Computed values

Crystal	Symmetry	Case	Method	Remark	Result
Li18Th9As16Se2	C2/m	close pair	SevenNet-l3i5 (machine-learned potential)	-	pair binding energy (negative = bound) 0.117 eV
Ni2ZnAl2	P4/mbm	neutral Al-on-Ni antisite, 30-atom cell, from the pure elements	SevenNet-l3i5 (machine-learned potential)	-	E_form 1.4 eV
ZrNiCuAl	F-43m	Fe substituting for Cu, 1 in 8	DFT (r2SCAN)	-	electronic DOS in a window of about ±0.4 eV centered on the Fermi energy 0.461 states/eV per atom; spin polarisation of the electronic states near the Fermi level -3.44 %
CsGaSe2	No. 15	-	vdW-DF3-opt2	-	electron band mass 0.26 m0
CdSn3Se4	No. 123	(110) surface plane, 8.8 Å thick	hybrid DFT (HSE06)	-	calculated lowest direct band-gap energy E_dir 0.571 eV
K4BeAs2	No. 166	Te replacing As, site fraction 1/8	WC	doubtful: it includes the strain energy of another functional's geometry	substitutional energy -0.1 eV
NbW3S8	No. 6	-	rVV10	-	electronic DOS in a window of about ±0.4 eV centered on the Fermi energy 0.290 states/eV per atom
LaAgZn2	No. 62	-	DFT (PBEsol)	-	electronic DOS in a window of about ±0.4 eV centered on the Fermi energy 0.687 states/eV per atom
TiCoAl5	No. 123	neutral vacant Ti site, 28-site supercell, all Δμ = 0 relative to the elemental phases	SCAN	doubtful: it includes the strain energy of another functional's geometry	E_form 1.7 eV
WMoS3Se	-	neutral Se vacancy in a sheet, 36-atom cell	HSE12	doubtful	ionisation energy 6.4 eV
Y3Zn9Al2	No. 12	neutral vacant Y site (17-fold site), 28-site supercell	DFT (r2SCAN)	-	electronic DOS in a window of about ±0.4 eV centered on the Fermi energy 0.455 states/eV per atom
CaGa2SiN4	No. 121	-	hybrid DFT (HSE06)	-	average volume per atom 12 Å³/atom
SrCaZn2Sn2	No. 156	-	vdW-DF2	-	electronic DOS in a window of about ±0.4 eV centered on the Fermi energy 0.164 states/eV per atom
CaAu2Zn5	No. 71	(100) surface plane, 9.5 Å thick	hybrid DFT (HSE06)	-	electronic DOS in a window of about ±0.2 eV centered on the Fermi energy 0.384 states/eV per atom
CoNiCu	No. 129	-	PET-OMat-S (machine-learned potential)	without LO-TO splitting	highest-frequency Γ mode without LO–TO splitting 265 cm⁻¹
Ru4FeAl5	No. 123	-	DFT (PBEsol)	-	formation energy -0.6 eV per atom
TaFe4In	F-43m	neutral In-on-Fe antisite, 24-atom cell, from the pure elements	SevenNet-l3i5 (machine-learned potential)	-	E_form 2.1 eV
Cd2Zn4STe5	No. 8	-	DFT (PBEsol)	-	average volume per atom 28 Å³/atom
WMoS4	-	V substituting for Mo in a sheet, 1 in 6	hybrid DFT (HSE06)	-	calculated largest gap near EF 1.890 eV; calculated HOMO-LUMO gap 0.000 eV
La4Zn2O	I4/mmm	(001) surface, 7.3 Å film	DFT (LDA)	-	electronic DOS in a window of about ±0.2 eV centered on the Fermi energy 0.885 states/eV per atom
Mg3RhAl3Si2	No. 157	-	SCAN	-	electronic DOS in a window of about ±0.4 eV centered on the Fermi energy 0.314 states/eV per atom
Zr3Ti3CoSe2	No. 157	neutral vacant Se site, 27-site supercell	HSE12	-	electronic DOS in a window of about ±0.4 eV centered on the Fermi energy 0.531 states/eV per atom
Mn2Fe3Co4Ni3	Cm	neutral Co vacancy (next to 5 Co, 4 Mn and 3 Ni), 36-atom cell	r²SCAN-L	-	electronic DOS in a window of about ±0.4 eV centered on the Fermi energy 1.185 states/eV per atom; spin polarisation of the electronic states near the Fermi level -20.41 %; cell spin magnetic moment 60.76 μB; maximum local spin moment 2.639 μB
La12In3Ga	P4/mmm	Zr substituting for La (site 3 of 5), 1 in 24	DFT (PBEsol)	-	substitutional energy 0.6 eV
ZrNbTe4	No. 164	neutral vacant Zr site, 24-site supercell	rVV10	-	electronic DOS in a window of about ±0.4 eV centered on the Fermi energy 0.702 states/eV per atom
ZnAg2SiS4	Fmm2	-	DFT (LDA)	doubtful	hole effective mass (harmonic mean over directions) 0.973 m0
Zr5TaRu8Ga2	No. 10	-	DFT (PBEsol)	-	electronic DOS in a window of about ±0.4 eV centered on the Fermi energy 0.295 states/eV per atom
Cs2ThCl6	No. 164	neutral vacant Cs site, 27-site supercell	DFT (PBEsol)	doubtful: the moment doesn't fit the electron count, so bands are partly filled on this k-mesh	cell spin magnetic moment 0.869 μB; maximum local spin moment 0.053 μB
HfTiSe2Te2	Cm	sheet, 3 layers	r²SCAN+D3(BJ)	-	cleavage energy 0.4 J m-2
Ba2F2BrI	No. 99	neutral vacant Ba site (site 1 of 2), 24-site supercell	r²SCAN+rVV10	-	cell spin magnetic moment 2 μB; maximum local spin moment 1.043 μB
Y8SbTe4Se3	No. 166	-	DFT (PBEsol)	-	electronic DOS in a window of about ±0.4 eV centered on the Fermi energy 0.441 states/eV per atom
Sc4RhNi2	No. 166	-	OFR2	-	electronic DOS in a window of about ±0.4 eV centered on the Fermi energy 0.629 states/eV per atom